First-principles data

Li3Ni4Cu (Pmna), (010) surface by DFT (r2SCAN) -> surface energy 1.31 J/m2
Lu2NS (P63/mmc) by the Boltzmann equation for a metal (r2SCAN, scaled by Ziman's formula, with PBEsol's spin-orbit correction) -> phonon-limited resistivity at 77 K by Ziman's formula in r2SCAN, with any correction for spin-orbit coupling 4.13 μΩ cm
ordered Cd0.8Zn0.2Te (No. 160) by r2SCAN+rVV10, harmonic -> lowest phonon among the waves that double the cell (negative if imaginary) by r2SCAN 12 cm⁻¹, highest phonon at Γ without the LO shift by r2SCAN 185 cm⁻¹, lowest optical phonon at Γ (negative if imaginary) by r2SCAN 21 cm⁻¹, mean phonon frequency by r2SCAN 105 cm⁻¹, zero-point energy by r2SCAN 19.5 meV per atom, ratio of the lowest phonon gap's upper edge to its lower (1 if there is no gap) by r2SCAN 1
ZnGaPS (R3m) by DFT (r2SCAN) -> energy of formation -0.73 eV/atom